DFT results

- In-Ga-O in the amorphous phase (In:Ga at. ratio 3:1), O atom (bonded to 3 In and 1 Ga; to 2 In and 1 Ga without the defect; 2.82 Å from the defect) at interstitial H (charge +1; as a hydroxyl; nearest metals In at 2.5 Å, In at 2.7 Å, In at 2.7 Å, Ga at 2.8 Å and Ga at 2.9 Å): LAK on r2SCAN geometries (remark: such values missed their lab check; a learned potential made the glass; includes a lasting rearrangement of the glass) NQCC C_Q for ¹⁷O 2.62 MHz
- low-density non-crystalline InGaZnO4 (mass density 4.75 g/cm³), O atom (of a hydroxyl; neighbours In at 2.24 Å (which has 6 O), In at 2.25 Å (6 O), In at 2.25 Å (5 O); H at 0.977 Å; 0.98 Å from the defect) at interstitial H (charge +1; as a hydroxyl; nearest metals In at 2.8 Å, In at 2.8 Å, Ga at 2.8 Å, In at 2.9 Å and Ga at 2.9 Å): LAK on r2SCAN geometries (remark: such values missed their lab check; a learned potential made the glass) NQCC C_Q for ¹⁷O -5.67 MHz, η (EFG) 0.34
- amorphous InGaZnO_x (In/Ga/Zn molar ratio 1/2/1), O atom (bonded to 2 Ga and 1 Zn; to 3 Ga and 1 Zn without the defect; 3.04 Å from the defect) at interstitial H (charge +1; as a hydroxyl; nearest metals Ga at 2.3 Å, Zn at 2.4 Å, Ga at 2.5 Å, Zn at 2.7 Å and Ga at 2.9 Å): LAK on r2SCAN geometries (remark: such values missed their lab check; a learned potential made the glass) NQCC C_Q for ¹⁷O 2.65 MHz
- amorphous InGaZnO_x (In/Ga/Zn molar ratio 2/1/2), O atom (bonded to 3 In; 3.11 Å from the defect) at interstitial H (charge -1; as H on metal; nearest metals In at 1.8 Å, Zn at 1.8 Å, In at 3.0 Å, Zn at 3.1 Å and Zn at 3.2 Å): r²SCAN (remark: such values missed their lab check; a learned potential made the glass; usually not the lowest form at this charge) NQCC C_Q for ¹⁷O 3.77 MHz, η (EFG) 0.26